Calculated properties

LaBiO2Cl2 in P4mm / DFT-HSE06 / calculated smallest valence-to-conduction band gap at the same k-point 3.885 eV
Lu2O2Te in P-3m1, -1% biaxial strain in the (10-10) plane / DFT-HSE06 / calculated smallest valence-to-conduction band gap at the same k-point 1.163 eV / E_strained − E_unstrained 2.463 meV atom⁻¹ / average in-plane stress (σxx + σyy)/2 (tensile > 0) -2.226 GPa